{"formula": "SiH3I* dissociation to SiH3* + I* over Si-terminated TiSi(210) (lattice constants b < c < a)", "xc": "harmonic transition-state theory on rev-vdW-DF2", "remark": "this method missed its lab check on barriers; it probably has a faster way to split", "log10 k_f(200 °C) in s⁻¹": 12.3, "log10 k_f(300 °C) in s⁻¹": 12.3, "log10 k_f(400 °C) in s⁻¹": 12.3, "300 °C reverse rate constant per site at unit coverages, log10(k/s⁻¹)": 11.3, "log10 of the reactive sticking coefficient at 300 °C": 0.0}
{"formula": "Ga2O3 in the amorphous state", "case": "O atom (bonded to 3 Ga; 3.01 Å from the defect) at an O vacancy holding one H (charge -1; as H on metal; the missing O was bonded to 3 Ga; nearest metals Ga at 1.6 Å, Ga at 1.6 Å, Ga at 2.1 Å, Ga at 3.3 Å and Ga at 3.4 Å)", "xc": "DFT (r2SCAN)", "remark": "such values missed their lab check; a learned potential made the glass; metals trap two of the electrons, and in HSE06 such forms are almost never as stable as charge +1", "¹⁷O quadrupole coupling C_Q (eQV_zz/h) [MHz]": 4.23, "EFG asymmetry parameter η": 0.25}
{"formula": "reaction Mo(N(CH3)2)2* + H* → Mo(N(CH3)2)* + HN(CH3)2* on Mo/N-terminated β-Mo2N(001)", "xc": "RPBE//rev-vdW-DF2", "remark": "this method puts whole depositions too far uphill", "surface reaction energy ΔE, each adsorbate in its own cell [eV]": 0.72}
{"formula": "amorphous InGaZnO4 of low density (5.53 g/cm³)", "case": "O atom (bonded to 2 In and 2 Zn; 2.70 Å from the defect) at an O vacancy holding one H (charge -1; as H on metal; the missing O was bonded to 2 In, 1 Ga and 1 Zn; nearest metals Zn at 1.9 Å, Ga at 2.0 Å, In at 2.6 Å, In at 2.8 Å and Ga at 3.2 Å)", "xc": "DFT (r2SCAN)", "remark": "not checked against measurements; a learned potential made the glass; metals trap two of the electrons, and in HSE06 such forms are almost never as stable as charge +1; without the cell's charged background, about 0.2 eV higher per unit of positive charge; with the core hole its sign may differ", "initial-state chemical shift of the O 1s binding energy from its mean in the defect-free film [eV]": 0.49, "ΔE_B(O 1s, initial state) with respect to the same site in the defect-free cell [eV]": 0.48}
{"formula": "gaseous WCl5(NH2)⁺", "case": "doublet, cation of: amidopentachlorotungsten", "xc": "ωB97X-D3(BJ)", "maximum Cl–W–N valence angle [°]": 180}
{"formula": "4H-SiC with SiO2 films on its polar faces (model 4)", "case": "C atom (bonded to 1 F at 1.39 Å and 3 C at 1.63 Å; bonded to the added F; 0.9 Å into the 4H-SiC from the interface at the Si face (0001) of 4H-SiC) at a C dangling bond (backed by three C, a C on a Si site of the top layer) with added F (charge 0; 0.2 Å into the 4H-SiC from the interface at the Si face (0001) of 4H-SiC) in a stack", "xc": "PBEsol ΔSCF on HSE06 geometries", "remark": "atoms' shifts narrowly missed their lab check; one small model of the interface", "C 1s core-level shift relative to the same atom in the defect-free structure [eV]": 2.07, "initial-state term of ΔE_B(C 1s) relative to the same atom in the defect-free model [eV]": 2.05, "C 1s ΔBE, final-state part (with defect minus without, same atom) [eV]": 0.02}
{"formula": "the aqueous cleavage of the Si-H bond of SiH(SiH3)2-H (a cluster model of silicon) by HCl", "case": "3 further explicit waters, etchant at 1 mol/L, its parts already together, direct path with no adduct", "xc": "ωB97M-V/SMD//B3LYP-D4", "remark": "this method missed its lab check; the change with temperature is unreliable", "Δ‡G at 80 °C (greatest increase from the reactants or any preceding local minimum) [kJ/mol]": 114.2, "decadic logarithm of the Eyring–Polanyi rate per bond in s⁻¹ at 80 °C with the pre-formed etchant complex at 1 mol dm⁻³": -4.0}
{"formula": "SiO2(101) (α-cristobalite, OSiMe3: 2.4 nm⁻², OH: 2.4 nm⁻²)", "case": "C atom (in a molecule with no bond to the surface; bonded to H and 2 O) of intact adsorbed HCOOH, at a coverage of 0.61/nm²", "xc": "HSE06 ΔSCF on r2SCAN+rVV10 geometries", "remark": "not checked against measurements; one of several forms of this termination; at best metastable, as a reacted form is lower; less sure, as electrons probably drifted into a level that the hole pulls down", "C 1s core-electron binding energy shift (ΔCEBE) from C attached to H and 2 O in gaseous HCOOH [eV]": -1.30}
{"formula": "(100)-cut slab of B1-AlN (Fm-3m) with 6 cationic layers and vacuum on both sides", "case": "uncovered surfaces", "xc": "r2SCAN+rVV10", "remark": "the same calculation in HSE06 missed its lab check; the k-mesh can miss a band edge", "bulk-referenced ionization potential (average of the two surfaces) [eV]": 4.83}
{"formula": "ZrO2 in the polar orthorhombic Pca2_1 structure with La replacing 12.5% and Si replacing 6.25% of the cations, charge-balanced by vacancies on 3.12% of the O sites", "case": "stress-free, Zr26La4Si2O62 SQS supercell, one configuration", "xc": "DFT (LDA)", "remark": "not checked against measurements; the polar phase is strongly distorted", "bulk modulus (Voigt–Reuss–Hill average) [GPa]": 182, "Hill average of the shear modulus, μ_H [GPa]": 71}
{"formula": "dissociative electron ionisation of an isolated LaCl2Br molecule into LaCl2⁺, atomic bromine and 2 outgoing electrons", "xc": "CCSD(T)//ωB97X-D3(BJ)", "remark": "not checked against measurements", "thermochemical onset at 0 K [eV]": 10.58}
{"formula": "gaseous MoCl2Br2", "case": "name: dibromodichloromolybdenum", "xc": "r2SCAN-D4//ωB97X-D3(BJ)", "remark": "the singlet is spin-contaminated, so the true gap is probably about twice this", "S–T gap E_singlet − E_triplet (without ZPVE) [eV]": 0.41}
{"formula": "thermal ALD cycle MoOF4 / purge / SiH4 / purge for Mo on Mo(110)", "case": "doses: 10 Pa for 2 s then 100 Pa for 10 s, with 5 s purges", "xc": "a mean-field microkinetic model on r2SCAN+rVV10//rev-vdW-DF2 (worse than guessing on published processes)", "remark": "this model missed its lab check; some by-products' volatility is assumed", "T_low of the atomic layer deposition window, scanned from 50 to 400 °C [°C]": 125, "maximum ALD window temperature in a 50–400 °C scan [°C]": 400}
{"formula": "Si", "sg": "Fd-3m, cubic", "case": "Al substituting for Si at the 90° Shockley partial, Burgers vector 1/6⟨112⟩, line along ⟨110⟩, glide plane (111), core structure: glide set, with the double-period reconstruction, one defect per 15.4 Å of line", "xc": "HSE06 on r2SCAN geometries", "remark": "the same calculation in r2SCAN missed its lab check", "defect–dislocation interaction energy, attraction counted as positive, Fermi energy 0.09 eV above the valence band edge [eV]": 0.51, "defect–dislocation interaction energy, attraction counted as positive, Fermi energy 0.97 eV above the valence band edge [eV]": 0.51}
{"formula": "the I2 stacking fault on (0001) in a random hcp Ru0.917Ta0.083 alloy", "case": "without segregation", "xc": "DFT (r2SCAN)", "remark": "rough", "excess volume of the fault per unit area [Å]": 0.08}
{"formula": "HfO2 (amorphous, 6.7 surface OH per nm²)", "case": "C atom (bonded to 2 H, N and C) of intact adsorbed BuNH2, at a coverage of 0.84/nm²", "xc": "PBEsol ΔSCF on r2SCAN+rVV10 geometries", "remark": "not checked against measurements; one small patch, and a learned potential made the glass", "core-level C 1s binding-energy shift (relative to C bonded to 2 H, N and C in gaseous BuNH2) [eV]": -0.72}